| formula | case | method | remark | result |
|---|---|---|---|---|
| low-density a-InGaZnO4 (ρ = 5.53 g/cm³) | Ga atom (bonded to 4 O; 3.94 Å from the defect) at interstitial H (charge -1; as H on metal; nearest metals In at 1.7 Å, Zn at 2.7 Å, In at 2.7 Å, Zn at 3.9 Å and Ga at 3.9 Å) | HSE06 on r²SCAN geometries | such values missed their lab check; a learned potential made the glass; usually not the lowest form at this charge; includes a lasting rearrangement of the glass | nuclear quadrupole coupling constant C_Q of ⁷¹Ga 11.4 MHz |
| GeH4 on low-cristobalite SiO2(101) with OSiMe3 and OH densities of 2.4 and 2.4 per nm², respectively | coverage 0.61 per nm², intact | HSE06-D3//r²SCAN+rVV10 | not checked against measurements; one of several forms of this termination | adsorption energy, defined as E(adsorbate/surface) − E(surface) − E(free adsorbate) -0.36 eV |